Calculated properties

Calculations on Nb2Ir2In [P4/mbm] (on the lattice of Nb2Co2In) with optB88-vdW yield a density of electronic states g(E) within roughly 0.2 eV on either side of the Fermi level of 0.577 states/eV per atom.
Calculations on Zn2Rh4TiGe [No. 123] (+1% (001) biaxial strain) with DFT (LDA) yield a density of electronic states g(E) within roughly 0.2 eV on either side of the Fermi level of 0.339 states/eV per atom.
With DFT (PBEsol), we obtain for Bi3FeRh4La2 [No. 115] (remark: not the ground state) a density of electronic states g(E) within roughly 0.2 eV on either side of the Fermi level of 0.686 states/eV per atom, a DOS spin polarization near E_F of -15.93 %, an arithmetic mean of the Voigt and Reuss shear moduli of 31.48 GPa, an isotropic Young's modulus in the Voigt–Reuss–Hill (VRH) scheme of 86.76 GPa, a C11 of 155.7 GPa and a C12 of 81.05 GPa.
Calculations on WTaN2 [No. 187] (-2.4% (0001) biaxial strain) with DFT (LDA) yield a density of electronic states g(E) within roughly 0.2 eV on either side of the Fermi level of 0.363 states/eV per atom, an average v_F of 6.268 10⁵ m/s, an energy difference ΔE with respect to the unstrained lattice of 31.73 meV/atom and a half-trace of the in-plane stress tensor (compression negative) of -21.12 GPa.
Calculations on Ni3Pt2CoFe2 [No. 47] with DFT (r2SCAN) yield a density of electronic states g(E) within roughly 0.2 eV on either side of the Fermi level of 0.413 states/eV per atom, a DOS spin polarization near E_F of -28.49 % and a maximum local spin moment of 3.264 Bohr magnetons.
Calculations on GaZr4Si [No. 97] with HSE12 yield a density of electronic states g(E) within roughly 0.2 eV on either side of the Fermi level of 0.518 states/eV per atom, an arithmetic mean of the Voigt and Reuss shear moduli of 87.19 GPa, an isotropic Young's modulus in the Voigt–Reuss–Hill (VRH) scheme of 211.9 GPa, a C11 of 215.2 GPa, a C12 of 63.67 GPa and a C13 of 77.80 GPa.
Calculations on InLi2Y2 [No. 127] (lattice fixed to that of Y2Cu2In) with hybrid DFT (HSE06) yield a density of electronic states g(E) within roughly 0.2 eV on either side of the Fermi level of 0.940 states/eV per atom.
Calculations on ordered MnSe0.5Te0.5 [No. 59] (lattice fixed to that of Cd2SeTe) with DFT (r2SCAN) yield a density of electronic states g(E) within roughly 0.2 eV on either side of the Fermi level of 0.083 states/eV per atom, a DOS spin polarization near E_F of 99.93 % and a maximum local spin moment of 4.549 Bohr magnetons.
Calculations on ordered BaIn2.5Al1.5 [No. 115] (+0.75% (001) biaxial strain) with DFT (r2SCAN) (remark: doubtful) yield a density of electronic states g(E) within roughly 0.2 eV on either side of the Fermi level of 0.295 states/eV per atom.
Calculations on NbTi2Sb [No. 40] (-2.25% (001) biaxial strain) with LAK yield a density of electronic states g(E) within roughly 0.2 eV on either side of the Fermi level of 1.113 states/eV per atom.
With DFT (r2SCAN), we obtain for Ca3LaSe4 [Cmmm] (-1.5% uniaxial strain along [010]) a density of electronic states g(E) within roughly 0.2 eV on either side of the Fermi level of 0.272 states/eV per atom, an energy difference ΔE with respect to the unstrained lattice of 2.563 meV/atom and a uniaxial stress σ (positive in tension) of -2.030 GPa.
Calculations on SnAuNi2 [No. 40] (P = 4 GPa) with r2SCAN+SOC yield a density of electronic states g(E) within roughly 0.2 eV on either side of the Fermi level of 0.612 states/eV per atom.
With LAK, we obtain for RhIrBaO6 [No. 149] (P = 4 GPa) (remark: doubtful: the average over energy may be far from the value at the Fermi level itself, and can even change the other way) a density of electronic states g(E) within roughly 0.2 eV on either side of the Fermi level of 0.371 states/eV per atom.
Calculations on CuAg2Co2 [No. 107] with DFT (r2SCAN) (remark: doubtful: it relaxed to a cell whose proportions differ from the given one's by over 8%) yield a density of electronic states g(E) within roughly 0.2 eV on either side of the Fermi level of 0.457 states/eV per atom, a DOS spin polarization near E_F of -43.52 % and a maximum local spin moment of 2.004 Bohr magnetons.
Calculations on NdAlSi2 [P-3m1] (+1.6% biaxial strain in the (0001) plane) with GAM yield a density of electronic states g(E) within roughly 0.2 eV on either side of the Fermi level of 2.264 states/eV per atom, a DOS spin polarization near E_F of 87.98 %, a maximum local spin moment of 3.507 Bohr magnetons, an energy difference ΔE with respect to the unstrained lattice of 5.180 meV/atom and a half-trace of the in-plane stress tensor (compression negative) of 2.704 GPa.
Calculations on CdHg2Te3 [No. 164] (lattice fixed to that of Hg2ZnTe3) with LAK yield a density of electronic states g(E) within roughly 0.2 eV on either side of the Fermi level of 0.559 states/eV per atom.
Calculations on Cu2AuGeTe4 [No. 121] (+3% (001) biaxial strain) with DFT (PBEsol) yield a density of electronic states g(E) within roughly 0.2 eV on either side of the Fermi level of 0.483 states/eV per atom, an energy difference ΔE with respect to the unstrained lattice of 7.806 meV/atom and a half-trace of the in-plane stress tensor (compression negative) of 1.532 GPa.
Calculations on AlCo3Fe2 [No. 12] with hybrid DFT (HSE06) yield a density of electronic states g(E) within roughly 0.2 eV on either side of the Fermi level of 0.307 states/eV per atom, a DOS spin polarization near E_F of -19.83 % and a maximum local spin moment of 3.202 Bohr magnetons.
Calculations on Al6Cu2CoRu [No. 156] with SG4 yield a density of electronic states g(E) within roughly 0.2 eV on either side of the Fermi level of 0.344 states/eV per atom.
Calculations on AgPt2PdO6 [No. 65] (+0.8% (001) biaxial strain) with WC yield a density of electronic states g(E) within roughly 0.2 eV on either side of the Fermi level of 0.383 states/eV per atom.
Calculations on Al6CuRu2 [No. 12] (P = 10 GPa) with DFT (r2SCAN) yield a density of electronic states g(E) within roughly 0.2 eV on either side of the Fermi level of 0.178 states/eV per atom.
Calculations on CrIr3Ru2 [Amm2] (-1.5% uniaxial strain along [010]) with rSCAN yield a density of electronic states g(E) within roughly 0.2 eV on either side of the Fermi level of 0.742 states/eV per atom.
With DFT (PBEsol), we obtain for Cu8Pd [No. 139] ([001] axis strained uniaxially by +2.4%) (remark: doubtful: the k-mesh, or the interpolation on it, may be too coarse) a density of electronic states g(E) within roughly 0.2 eV on either side of the Fermi level of 0.284 states/eV per atom.
Calculations on AlCoMn [No. 107] with PBEsol+SOC yield a density of electronic states g(E) within roughly 0.2 eV on either side of the Fermi level of 0.987 states/eV per atom, a maximum local spin moment of 2.026 Bohr magnetons and a maximum absolute m_orb over all atomic sites of 0.028 Bohr magnetons.
Calculations on NbS [P-6m2] (-1% biaxial strain in the (10-10) plane) with DFT (r2SCAN) yield a density of electronic states g(E) within roughly 0.2 eV on either side of the Fermi level of 0.588 states/eV per atom, an average v_F of 5.828 10⁵ m/s, an energy difference ΔE with respect to the unstrained lattice of 3.753 meV/atom and a half-trace of the in-plane stress tensor (compression negative) of -3.849 GPa.
Calculations on SnAgNi2 [No. 40] (P = 2 GPa) with DFT (PBEsol) yield a density of electronic states g(E) within roughly 0.2 eV on either side of the Fermi level of 0.627 states/eV per atom.
Calculations on CuFe3 [No. 123] (lattice fixed to that of Fe3Ir) with BEEF-vdW yield a density of electronic states g(E) within roughly 0.2 eV on either side of the Fermi level of 0.833 states/eV per atom, an average v_F of 2.583 10⁵ m/s, a DOS spin polarization near E_F of -59.08 % and a maximum local spin moment of 2.690 Bohr magnetons.
Calculations on TlAu [No. 62] with HISS (remark: doubtful: it relaxed to a cell whose proportions differ from the given one's by over 8%) yield a density of electronic states g(E) within roughly 0.2 eV on either side of the Fermi level of 0.289 states/eV per atom.
With DFT (r2SCAN), we obtain for Mn2Ge [No. 194] a density of electronic states g(E) within roughly 0.2 eV on either side of the Fermi level of 0.505 states/eV per atom, a DOS spin polarization near E_F of 3.59 % and a maximum local spin moment of 3.032 Bohr magnetons.
Calculations on Zr2IrRu3 [R-3m] with DFT (PBEsol) yield a density of electronic states g(E) within roughly 0.2 eV on either side of the Fermi level of 1.116 states/eV per atom.
With LDA (VWN), we obtain for Pb5Y4Ge [No. 12] a density of electronic states g(E) within roughly 0.2 eV on either side of the Fermi level of 0.525 states/eV per atom.
With DFT (PBEsol), we obtain for AgZrSc4 [No. 123] (+0.8% (001) biaxial strain) a density of electronic states g(E) within roughly 0.2 eV on either side of the Fermi level of 1.469 states/eV per atom, an energy difference ΔE with respect to the unstrained lattice of 0.574 meV/atom and a half-trace of the in-plane stress tensor (compression negative) of 0.610 GPa.